{"compound": "RhPtNiGa", "space_group": "F-43m", "method": "PET-OMat-S (machine-learned potential)", "arithmetic mean of the Voigt and Reuss shear moduli [GPa]": 34.66, "E_Hill [GPa]": 98.19, "elastic stiffness coefficient c11 [GPa]": 197.4, "elastic stiffness coefficient c12 [GPa]": 194.9, "elastic stiffness coefficient c44 [GPa]": 109.5, "isotropic Poisson ratio (VRH)": 0.416}
{"compound": "orthorhombic Ni4Ti2ZrSi4", "space_group": "Immm, orthorhombic", "method": "PET-OMat-S (machine-learned potential)", "arithmetic mean of the Voigt and Reuss shear moduli [GPa]": 96.32, "E_Hill [GPa]": 242.1, "highest Γ-point phonon frequency of the simulation cell [cm-1]": 437.0, "mixing enthalpy with respect to Immm Ti3Ni4Si4 and Immm Zr3Ni4Si4 [meV per atom]": -24.20, "isotropic Poisson ratio (VRH)": 0.257, "v_L (polycrystal) [km/s]": 6.992}
{"compound": "rhombohedral AlPt2Y", "space_group": "R-3m, rhombohedral", "method": "SevenNet-l3i5 (machine-learned potential)", "arithmetic mean of the Voigt and Reuss shear moduli [GPa]": 32.21, "E_Hill [GPa]": 88.29, "elastic stiffness coefficient c11 [GPa]": 195.9, "elastic stiffness coefficient c12 [GPa]": 117.0, "elastic stiffness coefficient c13 [GPa]": 96.99, "elastic stiffness coefficient c33 [GPa]": 104.0}
{"compound": "monoclinic CrCs4Se2S2", "space_group": "C2, monoclinic", "method": "PET-OMat-S (machine-learned potential)", "arithmetic mean of the Voigt and Reuss shear moduli [GPa]": 5.40, "E_Hill [GPa]": 14.14, "highest Γ-point phonon frequency of the simulation cell [cm-1]": 389.2, "mixing enthalpy with respect to I-42m Cs4CrSe4 and I-42m Cs4CrS4 [meV per atom]": -0.627, "isotropic Poisson ratio (VRH)": 0.311, "v_L (polycrystal) [km/s]": 2.309}
{"compound": "orthorhombic Ru3FeBe4Si4", "space_group": "Imm2, orthorhombic", "method": "SevenNet-0 (machine-learned potential)", "arithmetic mean of the Voigt and Reuss shear moduli [GPa]": 58.17, "E_Hill [GPa]": 157.2, "highest Γ-point phonon frequency of the simulation cell [cm-1]": 427.8, "mixing enthalpy with respect to I4mm BeRuSi and I4mm BeFeSi [meV per atom]": 36.22, "isotropic Poisson ratio (VRH)": 0.352, "v_L (polycrystal) [km/s]": 6.351}
{"compound": "triclinic ordered NiBr1.25Cl0.75", "space_group": "P1, triclinic", "method": "rVV10", "arithmetic mean of the Voigt and Reuss shear moduli [GPa]": 9.69, "E_Hill [GPa]": 25.65, "highest Γ-point phonon frequency of the simulation cell [cm-1]": 340.7, "mixing enthalpy with respect to P21/c NiCl2 and P21/c NiBr2 [meV per atom]": 2.624, "isotropic Poisson ratio (VRH)": 0.324}
{"compound": "tetragonal AgZnRh4Sc2B", "space_group": "I4mm, tetragonal", "method": "MACE-MPA-0 (machine-learned potential)", "arithmetic mean of the Voigt and Reuss shear moduli [GPa]": 43.52, "E_Hill [GPa]": 118.8, "highest Γ-point phonon frequency of the simulation cell [cm-1]": 515.3, "mixing enthalpy with respect to I4/mmm Sc2Rh4Zn2B and I4/mmm Sc2Rh4Ag2B [meV per atom]": 3.594, "isotropic Poisson ratio (VRH)": 0.365, "v_L (polycrystal) [km/s]": 4.906}
{"compound": "orthorhombic Nb11Hf", "space_group": "Cmmm, orthorhombic", "method": "PET-MAD-S 1.6 (machine-learned potential)", "arithmetic mean of the Voigt and Reuss shear moduli [GPa]": 16.12, "E_Hill [GPa]": 46.19, "isotropic Poisson ratio (VRH)": 0.432, "v_L (polycrystal) [km/s]": 3.887, "aggregate shear-wave velocity V_S [km/s]": 1.341, "θ_D^el [K]": 171.5}
{"compound": "rhombohedral ordered Rb2S0.5Te0.5", "space_group": "R-3m, rhombohedral", "method": "r2SCAN", "arithmetic mean of the Voigt and Reuss shear moduli [GPa]": 5.94, "E_Hill [GPa]": 15.69, "elastic stiffness coefficient c11 [GPa]": 21.46, "elastic stiffness coefficient c12 [GPa]": 10.90, "elastic stiffness coefficient c13 [GPa]": 11.08, "elastic stiffness coefficient c33 [GPa]": 23.17}
{"compound": "MgSc3In2", "space_group": "P-3m1", "method": "PET-OMAD-S (machine-learned potential)", "arithmetic mean of the Voigt and Reuss shear moduli [GPa]": 26.92, "E_Hill [GPa]": 70.66, "elastic stiffness coefficient c11 [GPa]": 127.6, "elastic stiffness coefficient c12 [GPa]": 40.79, "elastic stiffness coefficient c13 [GPa]": 21.10, "elastic stiffness coefficient c33 [GPa]": 144.6}
{"compound": "trigonal Mo4W3Ta2", "space_group": "P-3m1, trigonal", "method": "PET-OMat-S (machine-learned potential)", "arithmetic mean of the Voigt and Reuss shear moduli [GPa]": 111.9, "E_Hill [GPa]": 292.9, "elastic stiffness coefficient c11 [GPa]": 400.3, "elastic stiffness coefficient c12 [GPa]": 179.1, "elastic stiffness coefficient c13 [GPa]": 189.7, "elastic stiffness coefficient c33 [GPa]": 383.4}
{"compound": "monoclinic YLaO3", "space_group": "C2/m, monoclinic", "method": "HSE06", "arithmetic mean of the Voigt and Reuss shear moduli [GPa]": 45.72, "E_Hill [GPa]": 122.8, "mixing enthalpy with respect to P-3m1 La2O3 and P-3m1 Y2O3 [meV per atom]": 27.06, "isotropic Poisson ratio (VRH)": 0.343, "v_L (polycrystal) [km/s]": 5.594, "aggregate shear-wave velocity V_S [km/s]": 2.735}
{"compound": "tetragonal Al4CoIr5", "space_group": "P4/mmm, tetragonal", "method": "PET-OMat-S (machine-learned potential)", "arithmetic mean of the Voigt and Reuss shear moduli [GPa]": 110.6, "E_Hill [GPa]": 285.9, "elastic stiffness coefficient c11 [GPa]": 357.4, "elastic stiffness coefficient c12 [GPa]": 155.3, "elastic stiffness coefficient c13 [GPa]": 182.5, "elastic stiffness coefficient c33 [GPa]": 311.3}
{"compound": "orthorhombic BiSc2SbO8", "space_group": "Immm, orthorhombic", "method": "HSE06", "arithmetic mean of the Voigt and Reuss shear moduli [GPa]": 91.65, "E_Hill [GPa]": 235.6, "mixing enthalpy with respect to Cmmm ScBiO4 and Cmmm ScSbO4 [meV per atom]": 1.687, "isotropic Poisson ratio (VRH)": 0.285, "v_L (polycrystal) [km/s]": 7.014, "aggregate shear-wave velocity V_S [km/s]": 3.845}
{"compound": "tetragonal Rh2SrSiGe", "space_group": "P4/nmm, tetragonal", "method": "PET-OMat-S (machine-learned potential)", "arithmetic mean of the Voigt and Reuss shear moduli [GPa]": 43.56, "E_Hill [GPa]": 115.5, "elastic stiffness coefficient c11 [GPa]": 163.6, "elastic stiffness coefficient c12 [GPa]": 79.65, "elastic stiffness coefficient c13 [GPa]": 87.85, "elastic stiffness coefficient c33 [GPa]": 153.2}
{"compound": "orthorhombic Y2CaO4", "space_group": "Cmcm, orthorhombic", "method": "PBEsol", "arithmetic mean of the Voigt and Reuss shear moduli [GPa]": 51.07, "E_Hill [GPa]": 135.3, "isotropic Poisson ratio (VRH)": 0.325, "v_L (polycrystal) [km/s]": 6.388, "aggregate shear-wave velocity V_S [km/s]": 3.253, "θ_D^el [K]": 451.8}
{"compound": "monoclinic HfCs2Cl4Br2", "space_group": "C2/m, monoclinic", "method": "PET-MAD-S 1.6 (machine-learned potential)", "arithmetic mean of the Voigt and Reuss shear moduli [GPa]": 7.18, "E_Hill [GPa]": 18.26, "isotropic Poisson ratio (VRH)": 0.271, "v_L (polycrystal) [km/s]": 2.329, "aggregate shear-wave velocity V_S [km/s]": 1.305, "θ_D^el [K]": 135.3}
{"compound": "monoclinic Al4GaPAs4", "space_group": "Cm, monoclinic", "method": "PET-OMAD-S (machine-learned potential)", "arithmetic mean of the Voigt and Reuss shear moduli [GPa]": 36.97, "E_Hill [GPa]": 94.14, "isotropic Poisson ratio (VRH)": 0.273, "empirically estimated Vickers hardness [GPa]": 5.583, "v_L (polycrystal) [km/s]": 5.598, "aggregate shear-wave velocity V_S [km/s]": 3.128}
{"compound": "tetragonal GaRu2Sc2Hf", "space_group": "I4/mmm, tetragonal", "method": "PET-OMAD-S (machine-learned potential)", "arithmetic mean of the Voigt and Reuss shear moduli [GPa]": 67.99, "E_Hill [GPa]": 173.9, "highest Γ-point phonon frequency of the simulation cell [cm-1]": 310.4, "mixing enthalpy with respect to P4/mmm Sc3Ru2Ga and P4/mmm Hf3Ru2Ga [meV per atom]": -21.16, "isotropic Poisson ratio (VRH)": 0.279, "v_L (polycrystal) [km/s]": 4.992}
{"compound": "monoclinic IrFeV4Ta2", "space_group": "Pm, monoclinic", "method": "PET-OMat-S (machine-learned potential)", "arithmetic mean of the Voigt and Reuss shear moduli [GPa]": 93.20, "E_Hill [GPa]": 245.2, "highest Γ-point phonon frequency of the simulation cell [cm-1]": 349.0, "mixing enthalpy with respect to Pm-3 V6FeIr and Pm-3 Ta6FeIr [meV per atom]": 41.17, "isotropic Poisson ratio (VRH)": 0.315, "v_L (polycrystal) [km/s]": 5.436}
{"compound": "ScGa2InO6", "space_group": "C2/c", "method": "MACE-MPA-0 (machine-learned potential)", "arithmetic mean of the Voigt and Reuss shear moduli [GPa]": 60.09, "E_Hill [GPa]": 157.3, "highest Γ-point phonon frequency of the simulation cell [cm-1]": 684.3, "isotropic Poisson ratio (VRH)": 0.309, "v_L (polycrystal) [km/s]": 6.417, "aggregate shear-wave velocity V_S [km/s]": 3.376}
{"compound": "tetragonal Ir3NiMo2Hg2", "space_group": "I4mm, tetragonal", "method": "PET-OMat-S (machine-learned potential)", "arithmetic mean of the Voigt and Reuss shear moduli [GPa]": 72.47, "E_Hill [GPa]": 192.9, "highest Γ-point phonon frequency of the simulation cell [cm-1]": 227.6, "mixing enthalpy with respect to P4/mmm HgMoIr2 and P4/mmm HgMoNi2 [meV per atom]": -8.944, "isotropic Poisson ratio (VRH)": 0.331, "v_L (polycrystal) [km/s]": 4.232}
{"compound": "SiGeS4", "space_group": "I41/a", "method": "r²SCAN+D3(BJ)", "arithmetic mean of the Voigt and Reuss shear moduli [GPa]": 21.27, "E_Hill [GPa]": 53.16, "mixing enthalpy with respect to P42/nmc GeS2 and P42/nmc SiS2 [meV per atom]": -4.172}
{"compound": "tetragonal RuRbCsCl4Br2", "space_group": "I-4m2, tetragonal", "method": "MACE-MPA-0 (machine-learned potential)", "arithmetic mean of the Voigt and Reuss shear moduli [GPa]": 4.27, "E_Hill [GPa]": 10.92, "highest Γ-point phonon frequency of the simulation cell [cm-1]": 279.8, "mixing enthalpy with respect to I4/mmm Rb2RuCl4Br2 and I4/mmm Cs2RuCl4Br2 [meV per atom]": 3.013, "isotropic Poisson ratio (VRH)": 0.278, "v_L (polycrystal) [km/s]": 2.008}